HSE06 predicts that a neutral Si vacancy (site 3 of 4) in Ir3RhSi4 in Pm (32-atom cell) has a N(E) within ~0.4 eV of EF of 0.289 states/eV per atom. optB86b-vdW gives a substitutional chlorine impurity at the carbon site (site 2 of 2) in rhombohedral Ta₅Ga₂C₃ in R3̄m (dopant: Cl, 16.7%) a N(E) within ~0.4 eV of EF of 0.372 states/eV per atom. r2SCAN+SOC predicts that a substitutional zirconium impurity at the hafnium site in tetragonal ScHfP₂ in I4₁/amd (substituted fraction x = 1/8) has a N(E) within ~0.4 eV of EF of 0.311 states/eV per atom. BEEF-vdW gives a substitutional bromine impurity at the sulfur site (next to 3 Ba and 3 Y) in trigonal BaY₂S₃ in P3̄m1 (dopant: Br, 8.33%) a N(E) within ~0.4 eV of EF of 0.409 states/eV per atom.